Simulation summary

ordered W0.25Mo0.75O2 (P-6m2), -2% uniaxial strain along [1-100] by rev-vdW-DF2 -> volume per atom 11.4 Å3/atom
Sc2Te3, sheet, +2% uniaxial strain along a shortest lattice vector by GGA-PBE -> minimum optical phonon frequency ω_min at the Γ point (imaginary modes negative) 44.23 cm⁻¹
Bi2Se3 (bismuth selenide), two-dimensional (2D) nanosheet by optB88-vdW -> electron affinity (EA) 5.25 eV
ordered Si0.25Ge0.75C (P-43m), +1% uniaxial strain along [001] by GFN1-xTB (tight binding) -> CBM effective mass 0.52 m_0
ordered Zn0.5Hg0.5S (P4/mmm) by PET-MAD-S 1.6 (machine-learned potential) -> volume per atom 18.8 Å3/atom
TiMo2PtS8 (P3m1), -2% biaxial strain in the (0001) plane by GFN1-xTB (tight binding) (remark: doubtful: it relaxed to a cell whose proportions differ from the given one's by over 8%) -> mean density of states in a window of roughly ±0.4 eV centred on EF 0.521 states/eV per atom, strain energy per atom 6.462 meV atom⁻¹, ⟨σ∥⟩ (tension positive) -2.906 GPa
GaBNP (P3m1), at 10 GPa by GGA-PBE -> relative volume variation -5.569 %
PbTiO3 (R3m) by GGA-PBEsol -> computed band gap 2.10 eV
ordered SnSe0.4Te0.6 (R-3m) by PET-OMat-S (machine-learned potential) -> Hill shear modulus 20.51 GPa, Hill-averaged Young's modulus 52.60 GPa, elastic modulus C11 66.21 GPa, elastic modulus C12 20.76 GPa, elastic modulus C13 33.72 GPa, elastic modulus C33 53.89 GPa
SnSSe (P3m1) by LDA -> volume per atom 23.1 Å3/atom
SbInSe2Te (R3m) by r²SCAN+D3(BJ)-ATM (remark: doubtful: the gap is so narrow that the bands may be inverted) -> orientationally averaged effective hole mass (harmonic average) 0.277 m_0
Au3Zn (Pm-3m) by PET-OMAD-S (machine-learned potential) -> Hill shear modulus 23.44 GPa, Hill-averaged Young's modulus 66.86 GPa, elastic modulus C11 175.0 GPa, elastic modulus C12 139.2 GPa, elastic modulus C44 28.07 GPa, VRH Poisson's ratio 0.426
ordered Ge0.625Sn0.375 (P3m1), -1.2% uniaxial strain along [0001] by GFN1-xTB (tight binding) -> strain energy per atom 1.102 meV atom⁻¹, uniaxial stress σ (positive in tension) -1.085 GPa
AlGa2As3 (Imm2) by GGA-PBE -> computed band gap 0.69 eV
ordered GeSe0.75Te0.25 (Pm), -2.4% biaxial strain in the (001) plane by r²SCAN+rVV10 -> strain energy per atom 9.011 meV atom⁻¹, ⟨σ∥⟩ (tension positive) -2.461 GPa
K2AgInCl6 (Fm-3m) by r²SCAN -> VRH Poisson's ratio 0.353, longitudinal wave speed cL in a polycrystal 3.846 km s⁻¹, transverse sound velocity vt of the polycrystalline aggregate 1.833 km s⁻¹, Debye temperature from elastic constants 202.5 K